Computed values

ordered Mg0.5Zn0.5Se (space group P-4m2), Si replacing Mg (SiMg), ordered alloy / r2SCAN+rVV10 / shortest Si–Se separation, defect charge 0 2.42 angstrom / Si displacement from the ideal lattice site, charge state 0 1.56 angstrom